Calculated properties

tetragonal (P42/nmc) ZrO2 with Mg on 6.25% of the cation sites and Nb on 12.5% of the cation sites (stress-free, one quasi-random Zr26Nb4Mg2O64 cell) was studied in LDA (remark: not checked against measurements), where its mean optical dielectric constant equals 5.68.

Within r2SCAN, Ge on Ta's site in Ta2N (P-31m) (remark: not checked against measurements) is found to have a heat of solution of germanium (references: bulk Ge and bulk Ta) of 3.50 eV.